DFT results

| Crystal | Space group | Method | Remark | Result | experiment |
|---|---|---|---|---|---|
| Cr2Se2Te | R3m | rev-vdW-DF2 | - | ρ_calc 6.083 g/cm^3; mean distance to the closest neighbouring atom 2.584 Å; a 3.679 Å; lattice constant c 27.21 Å; ⟨d_NN⟩ (Cr site, 6-fold coordination) 2.613 Å | - |
| La2ScGaO6 | Fm-3m, No. 225 | PBEsol | - | ρ_calc 6.624 g/cm^3; mean distance to the closest neighbouring atom 2.110 Å; a 7.883 Å; ⟨d_NN⟩ (Ga site, 6-fold coordination) 1.930 Å | - |
| BaLi2SnSe4 | P-421m | PBE | - | ρ_calc 3.968 g/cm^3; mean distance to the closest neighbouring atom 2.670 Å; a 6.477 Å; lattice constant c 11.68 Å | - |
| PbGeAs2 | R3m, No. 160 | PBEsol | - | ρ_calc 6.465 g/cm^3; mean distance to the closest neighbouring atom 2.600 Å; a 4.564 Å; ⟨d_NN⟩ (Ge site, 4-fold coordination) 2.601 Å | - |
| HfNbN2 | C2/m | PBEsol | - | ρ_calc 11.10 g/cm^3; mean distance to the closest neighbouring atom 2.227 Å; a 12.60 Å; b 3.006 Å; lattice constant c 7.745 Å; conventional unit cell angle β 113.6 deg | - |
| BaPbSn2O6 | P4/mmm, No. 123 | PBEsol | - | ρ_calc 8.135 g/cm^3; mean distance to the closest neighbouring atom 2.216 Å; a 4.107 Å; lattice constant c 8.204 Å; ⟨d_NN⟩ (Pb site, 12-fold coordination) 2.892 Å | - |
| Ga3AsSb2 | P3m1, No. 156 | PBE | - | ρ_calc 5.224 g/cm^3; mean distance to the closest neighbouring atom 2.591 Å; a 4.279 Å; lattice constant c 21.16 Å; ⟨d_NN⟩ (Ga site, 4-fold coordination) 2.630 Å | - |
| Zn4SSe2Te | Ama2, No. 40 | PBE | - | ρ_calc 4.988 g/cm^3; mean distance to the closest neighbouring atom 2.456 Å; a 8.178 Å; b 8.176 Å; lattice constant c 11.53 Å | - |
| B2 NiSi | Pm-3m | PBE | - | ρ_calc 6.300 g/cm^3; mean distance to the closest neighbouring atom 2.458 Å; a 2.839 Å; ⟨d_NN⟩ (Si site, 8-fold coordination) 2.458 Å | NiSi (B31 (MnP type), Pnma): density 5.86 g/cm³ |
| ordered NbSe1.5Te0.5 | P3m1, No. 156 | PBE+D3(BJ) | - | ρ_calc 6.823 g/cm^3; mean distance to the closest neighbouring atom 2.627 Å; a 3.468 Å; lattice constant c 25.71 Å; ⟨d_NN⟩ (Nb site, 6-fold coordination) 2.645 Å | - |
| InSc3Al2N6 | P3m1, No. 156 | PBE | - | ρ_calc 3.980 g/cm^3; mean distance to the closest neighbouring atom 2.008 Å; a 3.427 Å; lattice constant c 15.90 Å; ⟨d_NN⟩ (Sc site, 4-fold coordination) 2.085 Å | - |
| RbAu | Pm-3m | PBE | - | ρ_calc 6.336 g/cm^3; mean distance to the closest neighbouring atom 3.636 Å; a 4.199 Å; ⟨d_NN⟩ (Rb site, 8-fold coordination) 3.636 Å | density 6.78 g/cm³ (CsCl type), a = 4.105 Å (CsCl type) |
| NbWCSi | P4/mmm, No. 123 | PBE | - | ρ_calc 9.629 g/cm^3; mean distance to the closest neighbouring atom 2.388 Å; a 3.376 Å; lattice constant c 4.793 Å; ⟨d_NN⟩ (W site, 6-fold coordination) 2.390 Å | - |
| TiMoN2 | P-6m2 | PBE | - | ρ_calc 7.286 g/cm^3; mean distance to the closest neighbouring atom 2.145 Å; a 2.893 Å; lattice constant c 5.404 Å; ⟨d_NN⟩ (Ti site, 6-fold coordination) 2.155 Å | - |
| AlCo | C2/m, No. 12 | PBEsol | - | ρ_calc 5.731 g/cm^3; mean distance to the closest neighbouring atom 2.381 Å; a 11.64 Å; b 3.961 Å; lattice constant c 6.447 Å; conventional unit cell angle β 123.1 deg | AlCo (Pm-3m): density 6.07 g/cm³ (pycnometric) |
| EuCaBi | I4/mmm | PBEsol | - | ρ_calc 6.968 g/cm^3; mean distance to the closest neighbouring atom 3.244 Å; a 4.700 Å; lattice constant c 17.31 Å; ⟨d_NN⟩ (Eu site, 8-fold coordination) 3.338 Å | - |
| Ta3SbSe16I2 | F222, No. 22 | PBEsol | - | ρ_calc 6.046 g/cm^3; mean distance to the closest neighbouring atom 2.538 Å; a 13.23 Å; b 13.28 Å; lattice constant c 13.64 Å; ⟨d_NN⟩ (Sb site, 8-fold coordination) 2.906 Å | - |
| MnCoSSe | P-6m2, No. 187 | PBE | doubtful | ρ_calc 6.068 g/cm^3; mean distance to the closest neighbouring atom 2.458 Å; a 3.566 Å; lattice constant c 22.35 Å; ⟨d_NN⟩ (Mn site, 8-fold coordination) 2.659 Å | - |
| Ba2YNi4O8 | Cmmm, No. 65 | PBE | - | ρ_calc 6.026 g/cm^3; mean distance to the closest neighbouring atom 2.037 Å; a 3.767 Å; b 27.28 Å; lattice constant c 3.896 Å; ⟨d_NN⟩ (Ni site, 4-fold coordination) 1.911 Å | - |
| Sr2LuIn | Fm-3m, No. 225 | PBE | - | ρ_calc 5.379 g/cm^3; mean distance to the closest neighbouring atom 3.599 Å; a 8.312 Å; ⟨d_NN⟩ (Lu site, 8-fold coordination) 3.599 Å | - |
| NiAs-type MnSb | P63/mmc | PBE | - | ρ_calc 7.269 g/cm^3; mean distance to the closest neighbouring atom 2.741 Å; a 4.082 Å; lattice constant c 5.593 Å; ⟨d_NN⟩ (Mn site, 8-fold coordination) 2.755 Å | density 6.9 g/cm³ (hexagonal, 298 K), a = 4.128 Å (NiAs type) |
| Sn2GeS3 | P-3m1 | PBE | - | ρ_calc 4.829 g/cm^3; mean distance to the closest neighbouring atom 2.834 Å; a 4.032 Å; lattice constant c 9.923 Å; ⟨d_NN⟩ (S site, 6-fold coordination) 2.857 Å | - |
| TaSiC2 | P3m1, No. 156 | PBEsol | - | ρ_calc 7.972 g/cm^3; mean distance to the closest neighbouring atom 1.956 Å; a 3.210 Å; lattice constant c 21.77 Å; ⟨d_NN⟩ (Ta site, 4-fold coordination) 2.061 Å | - |
| TiVN2 | Pmm2, No. 25 | r2SCAN | - | ρ_calc 5.757 g/cm^3; mean distance to the closest neighbouring atom 2.082 Å; a 2.663 Å; b 2.817 Å; lattice constant c 4.877 Å; ⟨d_NN⟩ (Ti site, 6-fold coordination) 2.117 Å | - |
| La2TiFeO6 | P4/mmm, No. 123 | PBE | - | ρ_calc 6.540 g/cm^3; mean distance to the closest neighbouring atom 2.096 Å; a 3.905 Å; lattice constant c 7.949 Å; ⟨d_NN⟩ (Fe site, 6-fold coordination) 1.980 Å | - |
| PbHgSeTe | R3m | PBEsol | - | ρ_calc 9.191 g/cm^3; mean distance to the closest neighbouring atom 2.967 Å; a 4.312 Å; lattice constant c 20.68 Å; ⟨d_NN⟩ (Hg site, 6-fold coordination) 2.963 Å | - |
| Na2CoGaO4 | P-3m1 | PBE | - | ρ_calc 4.841 g/cm^3; mean distance to the closest neighbouring atom 2.093 Å; a 2.975 Å; lattice constant c 10.68 Å; ⟨d_NN⟩ (Ga site, 6-fold coordination) 2.033 Å | - |
| B4N3As | Pmm2, No. 25 | PBEsol | - | ρ_calc 4.407 g/cm^3; mean distance to the closest neighbouring atom 1.647 Å; a 2.748 Å; b 5.637 Å; lattice constant c 3.897 Å; ⟨d_NN⟩ (As site, 4-fold coordination) 1.937 Å | - |
| Ru4Pd | P-3m1, No. 164 | PBE | - | ρ_calc 12.06 g/cm^3; mean distance to the closest neighbouring atom 2.651 Å; a 2.730 Å; lattice constant c 21.78 Å; ⟨d_NN⟩ (Pd site, 12-fold coordination) 2.765 Å | - |
| TiW2MoSi8 | Cmmm | PBEsol | - | ρ_calc 7.571 g/cm^3; mean distance to the closest neighbouring atom 2.607 Å; a 4.536 Å; b 7.872 Å; lattice constant c 9.045 Å; ⟨d_NN⟩ (Ti site, 10-fold coordination) 2.614 Å | - |
| Sn6SiC3 | R3m, No. 160 | rev-vdW-DF2 | - | ρ_calc 6.229 g/cm^3; mean distance to the closest neighbouring atom 2.249 Å; a 3.358 Å; lattice constant c 63.57 Å; mean first-shell distance at the Sn site 2.316 Å | - |
| GeTe | Cmcm, No. 63 | rev-vdW-DF2 | - | ρ_calc 5.985 g/cm^3; mean distance to the closest neighbouring atom 2.733 Å; a 4.233 Å; b 12.20 Å; lattice constant c 4.302 Å; ⟨d_NN⟩ (Te site, 5-fold coordination) 2.965 Å | GeTe (R3m): density 6.14 g/cm³ |